Calculated properties

Q: What does DFT-HSE06 give for La substituting for Al next to Ca substituting for Al in alpha-Al₂O₃ (space group R3̄c) (charge 0, spin 1/2, about C1 symmetry, nucleus: Al with 6 O at 1.80 to 1.99 Å, 1.96 Å from the atom with the most spin)?
A: The ²⁷Al quadrupolar coupling constant is 3.94 MHz, the nuclear quadrupole coupling asymmetry η is 0.71, the site spin magnetisation (Voronoi-cell integration) is -0.008 electrons, the atomic s spin population ρs (PAW sphere) is -0.002 electrons, the atomic p spin population ρp (PAW sphere) is -0.004 electrons and the d contribution to the site's PAW-sphere spin magnetisation is -0.002 electrons.

Q: What does DFT-HSE06 give for B on Al's site next to S on N's site in wurtzite AlN (space group P63mc) (charge 0, spin 1/2, about Cs symmetry, nucleus: Al with 4 N at 1.86 to 1.90 Å, 4.81 Å from the atom with the most spin, mean of 2 alike) (remark: this charge is never the stable one)?
A: The ²⁷Al quadrupolar coupling constant is 2.28 MHz, the nuclear quadrupole coupling asymmetry η is 0.78, the site spin magnetisation (Voronoi-cell integration) is 0.005 electrons, the atomic s spin population ρs (PAW sphere) is 0.003 electrons and the atomic p spin population ρp (PAW sphere) is 0.002 electrons.